Formula	Symmetry	Method	Plasma frequency [eV]	v_F,rms [×10⁵ m/s]	ρ·λ [×10⁻¹⁶ Ω m²]	Lowest free-carrier plasma energy [eV]	Largest principal plasma frequency [eV]	Resistivity × MFP along the best axis [×10⁻¹⁶ Ω m²]
NbMo4Ir5	#123	r²SCAN	7.17	7.40	7.47	5.63	7.82	6.14